Computed values

α-cristobalite SiO2(101) with 4.9 single silanols per nm², band of the bend of OH bonded to Si (mixed with the Si-O stretch of OH bonded to Si; motion of the slab's own bonds; one mode per cell) at the reacting site before the step O-H* + RuCp2 → O-Ru(C5H5)* + CpH, 1.6 nm² cell
functional: r2SCAN+rVV10
remark: not checked against measurements
I_IR per cell (E ⊥ surface): 2.2 km/mol

(2×1) Si(001) with H termination everywhere else, band of the symmetric C-H stretch of CH3 bonded to Ge (one mode per cell) at the reacting site after the step SiH3CH3(g) → SiH3* + CH3* (at the two atoms of one dimer (bare Ge and bare Ge)), 2.4 nm² per periodic cell
functional: r2SCAN+rVV10
remark: not checked against measurements; the product may have lower forms
I_IR per cell (E ⊥ surface): 3.2 km/mol